Calculated properties

C-on-Si substitution at the tetragonal-MoSi2(110)/TiN(001) coincidence interface, 1 solute per 1.06 nm², 6:12 surface unit cell match, twist angle 1.7°, TiN strain 2.7% and -3.8% by DFT (PBEsol) (remark: the same calculation in r2SCAN missed its lab check; an idealized interface, with no sites tried inside the TiN) -> Rice-Wang change in work of separation per solute atom, solute on the MoSi2 fracture surface (negative if embrittling) 0.64 eV
F interstitial located at the Sigma 11 (113)[1-10] symmetric tilt boundary in fluorite NiSi2, one solute per 0.72 nm² of boundary area by DFT (PBEsol) (remark: not checked against measurements; the cut leaves faces that lie above the crystal's plain ones) -> Δ(2γ_int) per solute atom in the Rice-Wang model, solute in the as-cleaved position (negative = embrittling) -0.96 eV
Ru substituting for Ti at the coincidence interface of C54 TiSi2(001) with Ta-terminated WC-type TaN(0001), one solute atom per 1.38 nm², matched at 7:19 surface cells, rotated by 4.2°, TaN strained by -1.2% and -1.8%, with a the shortest axis and c the longest by DFT (PBEsol) (remark: the same calculation in r2SCAN missed its lab check; an idealized interface, with no sites tried inside the TaN; the conductor would break within itself first) -> Rice-Wang change in work of separation per solute atom, solute on the TiSi2 fracture surface (negative if embrittling) -0.09 eV
P in place of Mo at the MoSi2(110) (tetragonal) / TaN(0001) (WC-type, N-terminated) coincidence interface, 1 solute per 0.71 nm², 4:9 surface unit cell match, twist angle 0.1°, TaN strain 2.8% and 2.5% by DFT (PBEsol) (remark: the same calculation in r2SCAN missed its lab check; an idealized interface, with no sites tried inside the TaN; the fracture surfaces are metastable) -> Rice-Wang change in work of separation per solute atom, solute on the TaN fracture surface (negative if embrittling) -2.36 eV